BLYP gives RuCoNiSi6 (P3m1) (at 1.5 GPa) a theoretical band gap of 0.00 eV. PBE gives TiPt3Si4 (Pm) (at 4.5 GPa) a lattice constant a of 5.549 Å, a lattice constant b of 3.529 Å, a lattice constant c of 6.166 Å, a density of 10.25 g/cm³, a mean distance to the nearest neighbour of 2.450 Å and a shortest distance from Pt to its first shell of neighbours of 2.408 Å. optB88-vdW gives ordered ReS₁.₂₅Se₀.₇₅ (Pm) a volume of 19.3 Å³ per atom. PBEsol gives ordered W₀.₅Mo₀.₅B (I4̄m2) a lattice constant a of 3.113 Å, a lattice constant c of 16.89 Å, a density of 12.23 g/cm³ and a mean distance to the nearest neighbour of 2.091 Å. PBEsol predicts that CoAl (R-3m) has a density of 5.962 g/cm³, a mean distance to the nearest neighbour of 2.468 Å, a lattice constant a of 2.680 Å, a lattice constant c of 11.54 Å and a shortest distance from Co to another atom of 2.468 Å. Experimentally, CoAl (B2, Pm-3m) has a density of 6.14 g/cm³ (from lattice parameters). PBEsol+U predicts that a sheet of Cl2 Cu1 (uniaxial strain of +3% in the sheet plane, transverse to the shortest primitive vector) (remark: doubtful: it relaxed to a cell whose proportions differ from the given one's by over 8%) has an electron affinity of 6.03 eV. PBE gives ordered Si₀.₅Ge₀.₅ (P3m1) (+1% strain applied along the [0001] axis) an energy relative to the unstrained cell of 0.981 meV/atom and a uniaxial stress, positive in tension of 1.516 GPa. GFN1-xTB (tight binding) gives B20 CoSi (-4.5% (001) biaxial strain) a lowest optical phonon at the zone centre (negative if imaginary) of 148.8 cm⁻¹. PBEsol predicts that a sheet of ZrSnTe4 has a density of states within about 0.2 eV of the Fermi level of 0.325 states/eV per atom. PBE gives TaTiMo2 (P2/m) (remark: without LO-TO splitting) a highest zone-center phonon frequency of 264 cm⁻¹. revPBE+D3(BJ) predicts that cubic perovskite KPbBr₃ (Pm3̄m) has a bulk modulus of 21 GPa. PET-OMat-S (machine-learned potential) gives Hg4 S1 Se2 Te1 (Cm) a volume of 32.6 Å³ per atom. r2SCAN predicts that Hf2VN3 (P-3m1) (+1.2% biaxial strain in the (11-20) plane) has a density of states within about 0.4 eV of the Fermi level of 0.437 states/eV per atom, an energy relative to the unstrained cell of 3.219 meV/atom and a mean in-plane stress, positive in tension of 4.098 GPa. PBEsol gives Cs2Ag2TiS4 (P42/mcm) a mean electron effective mass of 0.80 electron masses. PBEsol gives Lu1 O3 Y1 (R32) a volume of 13.9 Å³ per atom. PBE predicts that Mn1 Os1 Pr4 (I4̄m2) has a lattice constant a of 9.938 Å and a lattice constant c of 14.01 Å.